Simulation summary

monoclinic Ti₄AlSi₃ in Pm, No. 6, -1.6% biaxial strain in the (010) plane / r2SCAN meta-GGA / unit-cell edge length a 4.981 Å / cell parameter along the b axis 3.701 Å / lattice parameter c 6.495 Å / volumetric mass density 4.199 g cm⁻³ / mean NN distance 2.489 Å / distance from silicon to the closest atom in its first coordination shell 2.409 Å
monoclinic GeC₃O₈ in C2, No. 5, +1.5% biaxial strain in the (001) plane / r2SCAN meta-GGA / unit-cell edge length a 6.008 Å / cell parameter along the b axis 5.995 Å / lattice parameter c 6.016 Å / volumetric mass density 3.627 g cm⁻³ / mean NN distance 1.403 Å / distance from carbon to the closest atom in its first coordination shell 1.363 Å